DFT results

Al$_5$PdY (P4/mmm, No. 123) (+1% uniaxial deformation along [100], cell otherwise fixed) was studied in DFT-LDA, where its electronic density of states near the Fermi level (within about 0.2 eV) equals 0.321 states/eV per atom.
UAsSe (P4/nmm, No. 129) was studied in TASK, where its electronic density of states near the Fermi level (within about 0.2 eV) equals 0.846 states/eV per atom, its DOS spin polarization near E$_F$ equals 85.12 % and its max. atomic spin moment m$_s$ equals 2.481 μB. As measured, it has an ordered moment of 1.5 μB (ZrSiS type, for U).
TiSi$_3$NbC$_5$ (P3m1, No. 156) (-1% [0001] uniaxial strain) was studied in optB88-vdW, where its electronic density of states near the Fermi level (within about 0.2 eV) equals 0.320 states/eV per atom.
Within DFT (PBEsol), Cu3Sn (P63/mmc) (+3% shear strain between [0001] and [11-20]) (remark: doubtful) is found to have an electronic density of states near the Fermi level (within about 0.2 eV) of 0.285 states/eV per atom.
Pd2Te3 (R-3) was studied in r2SCAN meta-GGA, where its electronic density of states near the Fermi level (within about 0.2 eV) equals 0.486 states/eV per atom.
Within HSE03, AgAu (I4$_1$/amd, No. 141) (initially I41/amd) is found to have an electronic density of states near the Fermi level (within about 0.2 eV) of 0.244 states/eV per atom and a mean magnitude of the group velocity on the Fermi surface of 13.55 10⁵ m/s.
MnMgSi (P4/nmm, No. 129) was studied in rVV10, where its electronic density of states near the Fermi level (within about 0.2 eV) equals 0.554 states/eV per atom, its DOS spin polarization near E$_F$ equals -8.43 %, its arithmetic mean of the Voigt and Reuss shear moduli equals 53.16 GPa, its modulus of elasticity (Hill average) equals 134.4 GPa, its elastic tensor component C$_{11}$ equals 153.0 GPa and its elastic tensor component C$_{12}$ equals 80.58 GPa.
Within HISS, Ni$_4$La$_2$Mg$_3$Ca (C222, No. 21) is found to have an electronic density of states near the Fermi level (within about 0.2 eV) of 0.503 states/eV per atom.
Within r2SCAN meta-GGA, Nb2Au4Cd3 (P-3m1) (on the lattice of Zr2Au4Cd3) is found to have an electronic density of states near the Fermi level (within about 0.2 eV) of 0.581 states/eV per atom, an arithmetic mean of the Voigt and Reuss shear moduli of 26.01 GPa, a modulus of elasticity (Hill average) of 71.58 GPa, an elastic tensor component C$_{11}$ of 172.7 GPa, an elastic tensor component C$_{12}$ of 85.25 GPa and an elastic tensor component C$_{13}$ of 67.01 GPa.
PdNb$_2$ (P4/nmm, No. 129) was studied in vdW-DF2, where its electronic density of states near the Fermi level (within about 0.2 eV) equals 0.851 states/eV per atom.
Within r2SCAN meta-GGA, BiSnAu (F$\bar{4}$3m, No. 216) is found to have an electronic density of states near the Fermi level (within about 0.2 eV) of 0.356 states/eV per atom and a mean magnitude of the group velocity on the Fermi surface of 6.995 10⁵ m/s.
Within optB88-vdW+SOC, full-Heusler AlCo$_2$Mn ((110)-plane biaxial strain: +1.6%) is found to have an electronic density of states near the Fermi level (within about 0.2 eV) of 0.535 states/eV per atom, a max. atomic spin moment m$_s$ of 2.612 μB and a maximum absolute site-resolved orbital moment m$_{orb}$ of 0.017 μB.